DFT results

| compound | symmetry | method | remark | electron effective mass [electron masses] |
|---|---|---|---|---|
| H$_4$TeY$_2$ | R$\bar{3}$m | optB86b-vdW+SOC | doubtful | 0.60 |